α-Al2O3 [R-3c], Cu on Al's site, charge -1, spin 1/2, about C1 symmetry by PBEsol on HSE06 geometries => net spin magnetization summed over all Al sites 0.01 electrons, net spin magnetization summed over all Cu sites 0.63 electrons, net spin magnetization summed over all O sites 0.36 electrons